In2GeSe [I-42d]
functional: DFT (r2SCAN)
bulk modulus: 48 GPa

CsSnSe3 [P-1]
functional: hybrid DFT (HSE06)
calculated band gap: 1.89 eV

LiY27B53 [P-6m2]
functional: DFT (r2SCAN)
magnetic moment: 0.00 μB per atom

orthorhombic Ti2Ge3 (021) surface [No. 64]
functional: DFT (r2SCAN)
work function: 4.09 eV

beta-Nb2N
functional: DFT-PBEsol
magnetic moment: 0.00 μB per atom

LiCd2InS4 [Cm]
functional: DFT (r2SCAN)
energy of the cheapest swap of two unlike atoms: 0.01 eV

hexagonal TiVGaN [No. 186]
functional: DFT (r2SCAN)
volume: 12.3 Å³ per atom

cubic KTaO3 [No. 221]
functional: DFT (LDA)
shear modulus: 135 GPa
Young's modulus: 335 GPa
observed: shear modulus = 124 GPa, Young's modulus = 316 GPa

orthorhombic Gd2Mo3O12 [No. 32], lithium interstitial defect
functional: DFT (r2SCAN)
volume that one added Li atom takes up: -14.0 Å³
change of the cell's net moment with one Li atom added: 0.91 μB

tetragonal KMgP (100) surface [No. 129], against: water
functional: r2SCAN+rVV10
remark: about 0.5 eV less on a face of like energy
semilocal ionisation energy: 3.78 eV
semilocal electron affinity: 1.29 eV

monoclinic CuAlTeS [No. 9]
functional: hybrid DFT (HSE06)
calculated least direct gap: 2.51 eV
density: 4.56 g/cm³
energy above competing phases: 43 meV/atom

hexagonal Sc2MgN [No. 194]
functional: DFT (LDA)
formation energy: -1.16 eV per atom